Computed values

We ran SevenNet-0 (machine-learned potential) on strontium hafnium titanium oxide (Sr₄Hf₃TiO₁₁) (Pm, monoclinic) and found that its energy of mixing from Sr4Ti4O11 and Sr4Hf4O11 in the Pmm2 structure is -9.969 meV/atom.